[DFT-r2SCAN] Na3InCl4 [R3m] (remark: without LO-TO splitting): highest zone-center phonon frequency = 135 cm-1